First-principles data

According to GGA-PBE, rhombohedral AlBAsSb in R3m has a lowest zone-center optical phonon frequency (negative if imaginary) of 78.38 1/cm.

At the GFN1-xTB (tight binding) level, a free-standing 2D crystal of ordered W0.5Mo0.5Se2 shows a lowest zone-center optical phonon frequency (negative if imaginary) of 88.42 1/cm.

According to PW91, trigonal ordered Ga0.5Al0.5P in P3m1 (pressurized to 2 GPa) has a lowest zone-center optical phonon frequency (negative if imaginary) of 87.75 1/cm.

According to PET-MAD-S 1.6 (machine-learned potential), trigonal MgZn2O3 in P3m1 has a lowest zone-center optical phonon frequency (negative if imaginary) of 81.79 1/cm.

According to PET-OMAD-S (machine-learned potential), monoclinic Sc3SbSeTe5 in Cm has a lowest zone-center optical phonon frequency (negative if imaginary) of 51.55 1/cm.

According to PET-OMAD-S (machine-learned potential), orthorhombic ordered Nb0.5Ta0.5Si in Amm2 has a lowest zone-center optical phonon frequency (negative if imaginary) of 114.6 1/cm.

At the GFN1-xTB (tight binding) level, trigonal W2MoS6 in P3m1 (biaxially strained by +3% in the (0001) plane, cell otherwise fixed) (remark: doubtful: it relaxed to a cell whose proportions differ from the given one's by over 8%) shows a lowest zone-center optical phonon frequency (negative if imaginary) of 17.74 1/cm.

According to PET-OMat-S (machine-learned potential), orthorhombic IrWO5 in Amm2 has a lowest zone-center optical phonon frequency (negative if imaginary) of 87.07 1/cm.

At the MACE-MPA-0 (machine-learned potential) level, tetragonal Nb2Ti3N5 in I4/mmm shows a lowest zone-center optical phonon frequency (negative if imaginary) of 72.12 1/cm.

According to PET-OMAD-S (machine-learned potential), NbSiC2 in Pm has a lowest zone-center optical phonon frequency (negative if imaginary) of 74.85 1/cm.

At the SevenNet-l3i5 (machine-learned potential) level, orthorhombic ordered Zr0.25Ti0.75O2 in Cmmm shows a lowest zone-center optical phonon frequency (negative if imaginary) of -138.3 1/cm.

According to RPBE, a free-standing 2D crystal of CdTiCl6 (biaxially strained in plane by +2.4%) has a lowest zone-center optical phonon frequency (negative if imaginary) of 38.59 1/cm.

According to optB88-vdW, orthorhombic ordered Ge0.5Si0.5O2 in Cmmm (+2% uniaxial strain parallel to [010]) has a lowest zone-center optical phonon frequency (negative if imaginary) of 185.7 1/cm.

According to PET-OMAD-S (machine-learned potential), TaNbC2 in Imm2 has a lowest zone-center optical phonon frequency (negative if imaginary) of 160.0 1/cm.

At the GGA-PBEsol level, rhombohedral Sb in R-3m (+2.25% biaxial strain in the (0001) plane) shows a lowest zone-center optical phonon frequency (negative if imaginary) of 66.64 1/cm.

According to r²SCAN, tetragonal Cu2PbGeS4 in I-4 ((001)-plane biaxial strain: +2.4%) has a lowest zone-center optical phonon frequency (negative if imaginary) of 41.89 1/cm.

At the PET-OMat-S (machine-learned potential) level, hexagonal Sc5C3N in P6_3mc shows a lowest zone-center optical phonon frequency (negative if imaginary) of 54.15 1/cm.

According to GGA-PBEsol, tetragonal LaNi2P2 in I4/mmm has a lowest zone-center optical phonon frequency (negative if imaginary) of 97.90 1/cm.

According to r²SCAN, tetragonal CoNiAl2 in P4/mmm (pressurized to 12 GPa) has a lowest zone-center optical phonon frequency (negative if imaginary) of 213.4 1/cm.

At the PET-MAD-S 1.6 (machine-learned potential) level, tetragonal VMoS5 in I4mm shows a lowest zone-center optical phonon frequency (negative if imaginary) of -71.29 1/cm.

At the r²SCAN level, cubic trilithium antimonide in Fm-3m shows a lowest zone-center optical phonon frequency (negative if imaginary) of 167.0 1/cm.

According to PET-OMat-S (machine-learned potential), monoclinic ordered PdCoGe0.5Si1.5 in Pm has a lowest zone-center optical phonon frequency (negative if imaginary) of 109.7 1/cm.

According to PET-OMat-S (machine-learned potential), Ge3N2P2 in P21/m has a lowest zone-center optical phonon frequency (negative if imaginary) of -85.80 1/cm.

At the SevenNet-l3i5 (machine-learned potential) level, tetragonal ordered GaP0.75As0.25 in P-4m2 shows a lowest zone-center optical phonon frequency (negative if imaginary) of 74.70 1/cm.